Calculated properties

## C5As4 (space group R3c)
r²SCAN+D4 results
energy of formation: 1.4 eV per atom

## ordered PdPtSi₀.₇₅Ge₀.₂₅ (space group I4mm)
optB88-vdW results
remark: doubtful: it includes the strain energy of another functional's geometry
energy of formation: -0.5 eV per atom